Calculated properties

Al2Au3PdMg4 (No. 5)
functional: DFT (PBEsol)
remark: doubtful
E_mix (ref. Mg2Pd2Al and Mg2Au2Al, both Immm): -10.23 meV atom⁻¹